Calculations on Ag3Pd2Mg4 (P-3m1) with MACE-MPA-0 (machine-learned potential) yield a shear modulus (VRH average) of 21.63 GPa, a VRH-averaged elastic modulus E of 58.81 GPa, an elastic constant C11 of 117.7 GPa, an elastic constant C12 of 53.85 GPa, an elastic constant C13 of 37.20 GPa and an elastic constant C33 of 135.5 GPa.
With r2SCAN, we obtain for an IrCuS2(110) slab (P2_1/m) (thickness t = 12.2 Å) a calculated minimum direct energy gap of 1.021 eV.
With r2SCAN, we obtain for a neutral chromium vacancy defect in CrTaP (P31m) (relative to the pure elements, supercell of 27 atoms) (remark: doubtful) a defect formation energy of 0.6 eV.
With SevenNet-l3i5 (machine-learned potential), we obtain for germanium incorporated on the phosphorus sublattice (next to 1 B) in AlInBP3 (P3m1) (on 1 of 27 sublattice sites) an energy of substitution of 1.6 eV.
Calculations on Ag substituting for Pd in Be12Pd (I4/mmm) (1 in 4) with r2SCAN yield an energy of substitution of 2.4 eV.
As measured, V (Im-3m) has a = 3.024 Å (bcc) and a density of 6110 kg/m³ (cubic, 298 K). Calculations on bcc V with r2SCAN yield a cell parameter a of 2.986 Å, a mass per unit volume of 6.356 g/cm³, a nearest-neighbor distance averaged over all atoms of 2.586 Å and an avg. distance from V to its 8 NNs of 2.586 Å.
Calculations on neutral antisite iridium on the calcium sublattice in PdIrCa6Sr2 (Fm-3m) (relative to the pure elements, supercell of 40 atoms) with PET-OMAD-S (machine-learned potential) yield a defect formation energy of 0.3 eV.
With HSE06, we obtain for CsI2F (P4/mmm) a calculated bandgap of 2.4 eV.
With r2SCAN+D3(BJ), we obtain for vanadium incorporated on the platinum sublattice in 1T-PtS2 (x_V = 25%) (remark: doubtful) a c lattice constant of 5.089 Å.
With MGGAC, we obtain for AgC6F5 (Cmcm) a calculated largest energy gap near the Fermi level of 3.486 eV and a calculated E_gap (HOMO-LUMO) of 3.486 eV.
Measurements on InCuS2 (I-42d) find a = 5.528, c = 11.08 Å (chalcopyrite, 298 K) and a density of 4.78 g/cm³ (roquesite, calculated from cell, X-ray cell). Calculations on roquesite (InCuS2) with HSE06 yield a cell parameter a of 5.546 Å, a c lattice constant of 11.19 Å, a mass per unit volume of 4.682 g/cm³, a nearest-neighbor distance averaged over all atoms of 2.377 Å and an avg. distance from S to its 4 NNs of 2.410 Å.
With vdW-DF-cx, we obtain for a film with its surfaces parallel to the (10-10) planes of AuPd2Sc3Mg3 (about 12 Å thick, orientation given in the ordered crystal's axes, with calcium in place of the outermost magnesium) a DOS within ~0.2 eV of E_F of 0.898 states/eV per atom.
Calculations on a neutral yttrium vacancy defect in Sc2YS3 (P-3m1) (24-atom supercell) with PBEsol yield a DOS within ~0.4 eV of E_F of 0.426 states/eV per atom.
With r2SCAN, we obtain for an Al4CuNiRu2(100) slab (I4mm) (thickness t = 8.0 Å) a work function Φ of 4.9 eV.
Calculations on In2FeS4 (I-42m) with PET-OMat-S (machine-learned potential) yield an elastic constant C44 of 24.36 GPa, an isotropic Poisson ratio (VRH) of 0.266, a polycrystalline longitudinal sound velocity of 3.716 km s⁻¹, a transverse wave speed c_T in a polycrystalline solid of 2.098 km s⁻¹ and a Debye temperature from elastic constants of 237.4 K.
With PBEsol, we obtain for the (100) surface of FeRhCu2 (I-4m2) (3.7 Å film) a surface energy of 2.2 J m-2.
Calculations on Si substituting for Sb (8-fold site) in Nb2AlSb3 (P-4m2) (1 in 24) with HSE06 yield an energy of substitution of -0.6 eV.
With HSE06, we obtain for Mn5Fe2 (C2/c) a calculated bandgap of 0.0 eV.
With optPBE-vdW, we obtain for a neutral B interstitial in MgYSc2Cu4 (R-3m) (32-atom cell, from the pure elements) (remark: doubtful: it includes the strain energy of another functional's geometry) a defect formation energy of 0.9 eV.
Calculations on BaSr2TeS2 (Cc) with HSE12s yield a volume of 33 A^3/atom.
With HSE06, we obtain for Li8Be4SnGe3 (P-43m) a volume of 13 A^3/atom.
With HSE06, we obtain for a BiSnSc4N2(11-20) slab (P-6m2) (thickness t = 8.3 Å) a work function Φ of 3.4 eV.
Calculations on a neutral Al vacancy in ScGa3Al2N6 (P-4m2) (48-atom cell) with HSE06 yield a calculated E_gap (HOMO-LUMO) of 1.422 eV, a net magnetic moment of the simulation cell (spin only) of 1 Bohr magnetons and a maximum local spin moment of 0.407 Bohr magnetons.
Calculations on NiSrTeO6 (P312) with PBEsol+U yield an electron effective mass of 2.12 m0.
With rev-vdW-DF2, we obtain for Zr substituting for Y (14-fold site) in Y6NiIn2 (P-62m) (1 in 18) a DOS within ~0.4 eV of E_F of 1.309 states/eV per atom.
With r2SCAN, we obtain for a film with its surfaces parallel to the (100) planes of NiCo2Ta (t ≈ 9 Å, outermost Co atoms replaced with Ir) a total magnetic moment per atom of 0.4 μ_B/atom.
With r2SCAN, we obtain for a neutral interstitial hydrogen atom in Zn2MgSeTe2 (P3m1) (24-atom supercell) (remark: doubtful: the moment doesn't fit the electron count, so bands are partly filled on this k-mesh) a net magnetic moment of the simulation cell (spin only) of 0.525 Bohr magnetons and a maximum local spin moment of 0.086 Bohr magnetons.
Calculations on Zr2Hf3C2N3 (C2/m) with SCAN+rVV10 yield a DOS within ~0.4 eV of E_F of 0.215 states/eV per atom.
Calculations on sulfur incorporated on the oxygen sublattice (site 1 of 4) in GaLa3O6 (Cmc2_1) (on 1 of 24 sublattice sites) with HSE06 yield a calculated largest energy gap near the Fermi level of 5.139 eV and a calculated E_gap (HOMO-LUMO) of 5.139 eV.
With HSE06, we obtain for pyroxene-type FeGeO3 a maximum local spin moment of 3.613 Bohr magnetons.
With PBEsol, we obtain for a Ni3CoRu2(11-20) slab (P3m1) (thickness t = 7.8 Å) a DOS within ~0.2 eV of E_F of 1.586 states/eV per atom, a spin polarization around the Fermi energy of -45.95 % and a maximum local spin moment of 1.833 Bohr magnetons.
With r2SCAN, we obtain for Ga2AlIr6Ca6 (Immm) a mass per unit volume of 8.438 g/cm³, a nearest-neighbor distance averaged over all atoms of 2.718 Å, a cell parameter a of 5.695 Å, a lattice constant b of 8.984 Å, a c lattice constant of 12.00 Å and an avg. distance from Ga to its 4 NNs of 2.541 Å.